Simulation summary

Compound & System & Method & Remark & Result \\
\hline
amorphous indium-zinc oxide (1:2 In:Zn) & O atom (bonded to 2 In and 1 Zn at 1.96 to 2.06 Å), melt-quench model no. 5, without defects & r2SCAN with semicore states & such values missed their lab check; a learned potential made the glass & C_Q(¹⁷O) 4.26 MHz \\
amorphous indium-zinc oxide (5:1 In:Zn) & O atom (bonded to 3 In and 1 Zn at 1.97 to 2.29 Å), melt-quench model no. 5, without defects & r2SCAN with semicore states & such values missed their lab check; a learned potential made the glass & C_Q(¹⁷O) 0.93 MHz \\
amorphous In-Ga-Zn-O (In:Ga:Zn = 1:4:1) & O atom (neighbours Ga at 1.84 Å (which has 4 O), Zn at 1.99 Å (4 O), In at 2.11 Å (6 O); 2.58 Å from the defect) at an O vacancy (charge 0; the missing O was bonded to 2 Ga and 1 Zn; nearest metals Ga at 1.5 Å, Ga at 1.6 Å, Zn at 2.2 Å, Zn at 3.6 Å and Zn at 3.6 Å) & HSE06 on r2SCAN geometries & such values missed their lab check; a learned potential made the glass & C_Q(¹⁷O) 5.02 MHz; quadrupolar asymmetry parameter ηQ 0.89 \\
amorphous gallium-zinc oxide (5:1 Ga:Zn) & O atom (of a hydroxyl; neighbours Ga at 1.87 Å (which has 5 O), Ga at 2.03 Å (4 O); H at 0.970 Å; 0.97 Å from the defect) at interstitial H (charge -1; as a hydroxyl; nearest metals Ga at 2.4 Å, Ga at 2.6 Å, Ga at 2.7 Å, Zn at 3.0 Å and Ga at 3.2 Å) & r2SCAN meta-GGA & such values missed their lab check; a learned potential made the glass; metals trap two of the electrons & C_Q(¹⁷O) -6.69 MHz; quadrupolar asymmetry parameter ηQ 0.82 \\
amorphous In-Ga-Zn-O (In:Ga:Zn = 1:3:6) & O atom (bonded to 1 Ga and 3 Zn; 3.62 Å from the defect) at an O vacancy holding one H (charge -1; as H on metal; the missing O was bonded to 1 In, 1 Ga and 2 Zn; nearest metals Zn at 1.6 Å, Zn at 1.8 Å, Ga at 2.2 Å, In at 2.3 Å and Zn at 2.6 Å) & r2SCAN meta-GGA & such values missed their lab check; a learned potential made the glass; it may ionize in a larger cell; metals trap two of the electrons, and in HSE06 such forms are almost never as stable as charge +1 & C_Q(¹⁷O) 1.79 MHz; quadrupolar asymmetry parameter ηQ 0.81 \\
am-Ga2O3 & O atom (bonded to 3 Ga; 3.36 Å from the defect) at interstitial H (charge -1; as H on metal; nearest metals Ga at 1.6 Å, Ga at 1.8 Å, Ga at 3.3 Å, Ga at 3.3 Å and Ga at 3.4 Å) & r2SCAN meta-GGA & such values missed their lab check; a learned potential made the glass; usually not the lowest form at this charge & C_Q(¹⁷O) -4.91 MHz; quadrupolar asymmetry parameter ηQ 0.89 \\
amorphous indium-gallium oxide (2:1 In:Ga) & O atom (bonded to 3 In and 1 Ga; 2.45 Å from the defect) at an O vacancy holding one H (charge -1; as H on metal; the missing O was bonded to 2 In and 2 Ga; nearest metals In at 1.9 Å, Ga at 2.1 Å, In at 2.2 Å, Ga at 2.3 Å and Ga at 3.4 Å) & r2SCAN meta-GGA & such values missed their lab check; a learned potential made the glass; it may ionize in a larger cell; metals trap two of the electrons, and in HSE06 such forms are almost never as stable as charge +1; includes a lasting rearrangement of the glass & C_Q(¹⁷O) 4.18 MHz; quadrupolar asymmetry parameter ηQ 0.04 \\
amorphous gallium-zinc oxide (1:1 Ga:Zn) & O atom (bonded to 2 Ga and 2 Zn; to 2 Ga and 1 Zn without the defect; 3.30 Å from the defect) at interstitial H (charge +1; as a hydroxyl; nearest metals Ga at 2.4 Å, Zn at 2.6 Å, Zn at 2.6 Å, Ga at 2.6 Å and Zn at 2.7 Å) & r2SCAN meta-GGA & such values missed their lab check; a learned potential made the glass & C_Q(¹⁷O) 3.31 MHz; quadrupolar asymmetry parameter ηQ 0.45 \\